Computed values

[optPBE-vdW] LaIrCo2 (C2/m): density of states N(E) averaged over approximately EF ± 0.2 eV = 1.112 states/eV per atom, average electron speed at the Fermi level = 2.098 10⁵ m/s, spin polarisation of the electronic states near the Fermi level = -66.15 %, maximum site-projected spin moment = 0.890 μB
[DFT (LDA)] YLuAl6 (P-6m2) (remark: doubtful): density of states N(E) averaged over approximately EF ± 0.2 eV = 0.334 states/eV per atom
[WC] Ru3PtNi2 (P3m1): density of states N(E) averaged over approximately EF ± 0.2 eV = 1.305 states/eV per atom, spin polarisation of the electronic states near the Fermi level = -38.09 %, maximum site-projected spin moment = 0.613 μB
[N12] Si3C2Ge (I-4m2), +3% biaxial strain in the (100) plane, other dimensions held: density of states N(E) averaged over approximately EF ± 0.2 eV = 0.191 states/eV per atom, strain energy = 25.07 meV per atom, mean in-plane stress (negative in compression) = 9.539 GPa
[vdW-DF3-opt2] Zr3In3Al2 (P-62m), on the lattice of Ti3In3Al2: density of states N(E) averaged over approximately EF ± 0.2 eV = 0.616 states/eV per atom
[DFT-PBEsol] Ca4La4IrRu (I4/mmm), -1% equibiaxial strain in (001): density of states N(E) averaged over approximately EF ± 0.2 eV = 0.908 states/eV per atom, strain energy = 2.041 meV per atom, mean in-plane stress (negative in compression) = -0.923 GPa
[DFT (LDA)] Ta2HfSi6 (C222): density of states N(E) averaged over approximately EF ± 0.2 eV = 0.209 states/eV per atom
[TPSS] ZnPd2Cu (Fm-3m): density of states N(E) averaged over approximately EF ± 0.2 eV = 0.170 states/eV per atom, average electron speed at the Fermi level = 9.725 10⁵ m/s
[DFT-HSE06] Ta2NbW3C3 (P3m1): density of states N(E) averaged over approximately EF ± 0.2 eV = 0.272 states/eV per atom
[r2SCAN-L] Zr3MoC2N2 (P-6m2): density of states N(E) averaged over approximately EF ± 0.2 eV = 0.251 states/eV per atom
[DFT-r2SCAN] HfAu4Si (Cmmm), on the lattice of HfAu4Ga: density of states N(E) averaged over approximately EF ± 0.2 eV = 0.217 states/eV per atom, ħω_p (directional average) = 4.404 eV, orientation-averaged ρλ product = 20.84 10⁻¹⁶ Ω m²
[DFT-PBEsol] Mg5InZn (P4/mmm) (remark: doubtful: the k-mesh, or the interpolation on it, may be too coarse): density of states N(E) averaged over approximately EF ± 0.2 eV = 0.413 states/eV per atom
[HSEsol] Al2Tl2TeSe3 (P3m1): density of states N(E) averaged over approximately EF ± 0.2 eV = 0.048 states/eV per atom
[DFT-PBEsol] Cu6InAl (P-6m2): density of states N(E) averaged over approximately EF ± 0.2 eV = 0.321 states/eV per atom
[DFT-r2SCAN] TiNbVBi (I4/mmm), +1% biaxial strain in (100), no Poisson relaxation: density of states N(E) averaged over approximately EF ± 0.2 eV = 0.716 states/eV per atom, strain energy = 3.371 meV per atom, mean in-plane stress (negative in compression) = 2.947 GPa
[DFT (LDA)] InTe (Fm-3m): density of states N(E) averaged over approximately EF ± 0.2 eV = 0.450 states/eV per atom, average electron speed at the Fermi level = 10.33 10⁵ m/s
[HISS+SOC] MgAgAl4 (C2/m): density of states N(E) averaged over approximately EF ± 0.2 eV = 0.275 states/eV per atom
[DFT-PBEsol] HfNb (Fd-3m): density of states N(E) averaged over approximately EF ± 0.2 eV = 1.623 states/eV per atom, average electron speed at the Fermi level = 4.296 10⁵ m/s
[DFT-HSE06] Ta2WSiC4 (P3m1), -0.8% equibiaxial strain in (0001): density of states N(E) averaged over approximately EF ± 0.2 eV = 0.344 states/eV per atom, strain energy = 1.773 meV per atom, mean in-plane stress (negative in compression) = -2.880 GPa
[DFT-PBEsol] Hf2Ir (I4/mcm): density of states N(E) averaged over approximately EF ± 0.2 eV = 0.967 states/eV per atom
[HISS] NbAl (P2_13), lattice parameters set to NbSn values: density of states N(E) averaged over approximately EF ± 0.2 eV = 0.708 states/eV per atom
[optB88-vdW] PtAl4Sn (P4/mmm): density of states N(E) averaged over approximately EF ± 0.2 eV = 0.279 states/eV per atom
[DFT-r2SCAN] Fe2AlGe (P4/mmm): density of states N(E) averaged over approximately EF ± 0.2 eV = 0.698 states/eV per atom, average electron speed at the Fermi level = 3.327 10⁵ m/s, spin polarisation of the electronic states near the Fermi level = -46.17 %, maximum site-projected spin moment = 0.174 μB
[DFT (LDA)] Ti2Se (P6_3/mmc), lattice parameters set to Hf2Se values: density of states N(E) averaged over approximately EF ± 0.2 eV = 0.792 states/eV per atom